Calculated properties

V3Co3Ga2 [R3m, #160] / r²SCAN / volume 12.3 Å³ per atom
Sc5Co(0 0 1) surface [C2/m, #12] / r²SCAN / surface energy 1.23 J/m²